First-principles data

| Compound | Symmetry | Method | Result |
|---|---|---|---|
| VAu8Al2 | Cm | r2SCAN | nearest neighbours (Au–Al) 2.56 Å; nearest neighbours (V–Au) 2.78 Å |
| PuPt₄Ag | F4̄3m | r2SCAN | magnetic moment 0.0 μB per atom |
| Ca₄MnFe₃Si₁₀O₃₀ | P1 | r2SCAN+U | hole mass (at 8° from the normal to the bc plane) 8.4 m_e; hole mass (at 7° from b) 16 m_e |
| SrCaU2O8 | R-3m | r2SCAN | formation energy -3.5 eV per atom |
| Rb3U2Ge2O11 | P21/c | HSE06 | calculated band gap 3.1 eV |
| Mg3Rh2 | P4/mbm | r2SCAN | interband ε2 (3 eV) 12; interband ε2 (5 eV) 4.9 |
| C₉H₁₅CoNO₇P₂ | Cc | r2SCAN+rVV10 | field gradient Vzz (N) -9.56 ×10²¹ V/m²; field gradient's asymmetry (N) 0.10; quadrupole coupling size (N) 4.73 MHz; highest NQR line (N) 3.66 MHz; field gradient Vzz (Co) -9.99 ×10²¹ V/m²; field gradient's asymmetry (Co) 0.37 |
| C7H12AgBrN2O7S | P-1 | r2SCAN+rVV10 | mean Bader charge (Br) -0.09 e |
| Ca₂Ce₃NpN₆ | C2/m | r2SCAN | site moments (Np) 2.63 μB |
| La₂PtIn₈ | P4/mmm | r2SCAN | absorption of a small sphere in water (400 to 700 nm) 17 μm²/μm³; absorption of a small sphere in water (700 to 1350 nm) 4.2 μm²/μm³ |
| La₃Pd₄Al₇ | C2/m | r2SCAN | permittivity at 633 nm (ε1) -8.1; permittivity at 633 nm (ε2) 20 |
| Ni3Pt4Al | I4/mmm | r2SCAN | sizes of spin moments (with spin-orbit coupling, Pt) 0.23 μB; net spin moment (with spin-orbit coupling) 3.18 μB per formula unit |
| Mg2Rh5AlB2 | P4/mbm | r2SCAN | colour CIELAB (L*) 74; colour CIELAB (a*) 2; colour CIELAB (b*) 1; colour CIELAB (C*) 2 |
| HfTiAs₂ | P6₃mc | r2SCAN | states at the Fermi level 0.39 per eV per atom |
| MgNi₂(SeO₃)₂Cl₂ | C2/m | r2SCAN+U shifted to the HSE06 gap | refractive index at 589 nm (at 13° from c) 1.90; refractive index at 589 nm (along b) 1.92; refractive index at 589 nm (at 15° from a) 2.00 |
| La4SiTe2S | P2/m | r2SCAN+rVV10 | reflectance (450 nm) 29 %; reflectance (550 nm) 26 %; reflectance (633 nm) 26 %; reflectance (650 nm) 26 % |